Calculated properties

| Formula | Symmetry | Case | Method | Remark | ΔH_f (E_F = E_VBM + E_g/2) [eV] |
|---|---|---|---|---|---|
| BeCdSi2P4 | I-4, No. 82 | chromium substitutional on cadmium, in the growth regime where the defect forms most readily | r2SCAN with HSE06 band edges | - | 0.89 |
| orthorhombic zinc silicon nitride | - | oxygen substitutional on nitrogen, Wyckoff position 4a at (0.06, 0.6, 0.35), chemical potentials most favourable to the defect | r2SCAN with HSE06 band edges | further charges may be stable | 0.48 |